Benchmark for bismoclite (BiOCl)

Density. Measurements give 7.72 g/cm³ (288 K), 7.5 g/cm³ (bismoclite) and 7.717 g/cm³ (tetragonal, E0_1 type). Calculations give 6.92 g/cm³ with DFT-PBE and 7.26 g/cm³ with DFT-HSE06.